{"formula": "hexagonal MoRu3", "sg": "P6_3/mmc", "xc": "DFT-PBEsol", "volume [Å³ per atom]": 13.8}
{"formula": "tetragonal Ta2Co", "sg": "I4/mcm", "case": "tungsten atom occupying a tantalum lattice site (W_{Ta}), 1 in 16", "xc": "DFT-r2SCAN", "density of states within about 0.4 eV of the Fermi level [states/eV per atom]": 0.861}
{"formula": "monoclinic MgZn2O3", "sg": "Pm", "case": "mercury atom occupying a zinc lattice site (Hg_{Zn}) (site 4 of 4), 1 in 16", "xc": "DFT (LDA)", "remark": "doubtful: it includes the strain energy of another functional's geometry", "substitution energy [eV]": 2.84}
{"formula": "(110)-oriented tetragonal Pd5Zn4Al surface", "sg": "P4/mmm", "case": "8.8 Å film", "xc": "DFT-HSE06", "computed band gap [eV]": 0.00}
{"formula": "tetragonal Rb2RuCl5Br", "sg": "I4mm", "xc": "DFT-PBEsol", "formation energy [eV per atom]": -1.27}
{"formula": "orthorhombic Pd2PtGe2", "sg": "Cmc2_1", "xc": "HSEsol", "computed band gap [eV]": 0.00}
{"formula": "RhCoPt2", "sg": "R-3m", "xc": "PET-OMat-S (machine-learned potential)", "formation energy [eV per atom]": -0.02}
{"formula": "Pd3Ag2Al", "sg": "C2/m", "case": "neutral Ag vacancy (site 2 of 3), 36-atom cell", "xc": "DFT-PBEsol", "density of states within about 0.4 eV of the Fermi level [states/eV per atom]": 0.274}
{"formula": "tetragonal KAgSe", "sg": "P4/nmm", "case": "neutral silver vacancy (V_{Ag}), 24-atom cell", "xc": "DFT-HSE06", "computed widest gap near the Fermi level [eV]": 1.509, "computed gap between filled and empty levels [eV]": 0.000}
{"formula": "monoclinic V5S8", "sg": "C2/m", "case": "magnesium atom occupying a vanadium lattice site (Mg_{V}) (site 1 of 3), 1 in 10", "xc": "DFT-PBEsol", "substitution energy [eV]": 0.15}
{"formula": "tetragonal Ba3SiO5", "sg": "I4/mcm", "case": "ruthenium atom occupying a silicon lattice site (Ru_{Si}), 1 in 4", "xc": "evGW@r2SCAN", "computed widest gap near the Fermi level [eV]": 2.630, "computed gap between filled and empty levels [eV]": 2.630}
{"formula": "Ca2GeTe3", "sg": "Immm", "xc": "MACE-MPA-0 (machine-learned potential)", "shear modulus (Hill average) [GPa]": 25.71, "Young's modulus (Hill average) [GPa]": 63.99, "Poisson's ratio (Hill average)": 0.244, "longitudinal speed of sound in a polycrystal [km/s]": 3.997, "transverse speed of sound in a polycrystal [km/s]": 2.325, "elastic Debye temperature [K]": 244.0}
{"formula": "Sc6In2N", "sg": "Fm-3m", "xc": "DFT-HSE06", "density of states within about 0.4 eV of the Fermi level [states/eV per atom]": 0.749}
{"formula": "(11-20)-oriented trigonal SrLaCu2As2 surface", "sg": "P-3m1", "case": "4.2 Å film", "xc": "DFT-HSE06", "work function [eV]": 2.85}
{"formula": "trigonal RuCu8Al3", "sg": "P3m1", "xc": "DFT (LDA)", "formation energy [eV per atom]": -0.17}
{"formula": "trigonal Mg2Ga2S5", "sg": "P-3m1", "xc": "rVV10", "volume [Å³ per atom]": 20.6}
{"formula": "MgLaRhGe2", "sg": "I-4m2", "case": "(100) surface, 10.4 Å film", "xc": "DFT-HSE06", "remark": "doubtful: it includes the strain energy of another functional's geometry", "surface energy [J/m²]": 1.40}
{"formula": "K6H4ClF", "sg": "C2/m", "xc": "HISS", "bulk modulus [GPa]": 17}
{"formula": "Sr4Li3AgTe4F4", "sg": "I-42m", "xc": "GAM", "mean electron effective mass [electron masses]": 0.28}
{"formula": "rhombohedral VTa2NbC4", "sg": "R3m", "xc": "HISS", "computed band gap [eV]": 0.00}
{"formula": "tetragonal ScCu5Sn2", "sg": "P4/mmm", "case": "neutral copper vacancy (V_{Cu}) (13-fold site), 32-atom cell", "xc": "DFT (LDA)", "density of states within about 0.4 eV of the Fermi level [states/eV per atom]": 0.332}
{"formula": "trigonal GeBi4Te7", "sg": "P-3m1", "case": "bromine atom occupying a tellurium lattice site (Br_{Te}) (site 3 of 4), 1 in 21", "xc": "optB88-vdW", "remark": "doubtful: it includes the strain energy of another functional's geometry", "substitution energy [eV]": -0.37}
{"formula": "(100)-oriented tetragonal CuIn5 surface", "sg": "I4/mcm", "case": "10.4 Å film", "xc": "WC", "work function [eV]": 3.86}
{"formula": "orthorhombic Sc3Cu", "sg": "Pnma", "xc": "r2SCAN+D3(BJ)-ATM", "volume [Å³ per atom]": 20.5}
{"formula": "trigonal Ti3FeAl3Si2", "sg": "P31m", "case": "gallium atom occupying a silicon lattice site (Ga_{Si}), 1 in 6", "xc": "DFT-PBEsol", "density of states within about 0.4 eV of the Fermi level [states/eV per atom]": 0.727}
{"formula": "(11-20)-oriented rhombohedral FeCo5Pd surface", "sg": "R3m", "case": "6.3 Å film", "xc": "DFT-PBEsol", "net magnetic moment [μB per atom]": 1.68}
{"formula": "trigonal Hf3TiS2Se6", "sg": "P3m1", "case": "bismuth atom occupying a selenium lattice site (Bi_{Se}) (site 4 of 6), 1 in 18", "xc": "r2SCAN+D3(BJ)", "substitution energy [eV]": 3.12}
{"formula": "(100)-oriented tetragonal BaPtPdIn2 surface", "sg": "P4/nmm", "case": "7.1 Å film", "xc": "DFT-PBEsol", "remark": "doubtful: the cells may differ in a second way, such as a distortion that only some of them made, so their differences needn't come from the stated change", "surface energy [J/m²]": 0.82}
{"formula": "monoclinic Al8P5As3", "sg": "Pm", "xc": "DFT-PBEsol", "hole mass (harmonic mean over directions) [m_e]": 0.315}
{"formula": "orthorhombic NbW3S2Se6", "sg": "Imm2", "case": "aluminum atom occupying a tungsten lattice site (Al_{W}) (next to 6 Se), 1 in 6", "xc": "HSE06+D3(BJ)", "remark": "doubtful: it includes the strain energy of another functional's geometry", "substitution energy [eV]": 3.04}
{"formula": "monoclinic Ba2SrCaSeS3", "sg": "Pm", "xc": "r2SCAN-L", "computed band gap [eV]": 2.36}
{"formula": "tetragonal Pd7GaAs2", "sg": "I4/mmm", "xc": "DFT-HSE06", "density of states within about 0.2 eV of the Fermi level [states/eV per atom]": 0.258}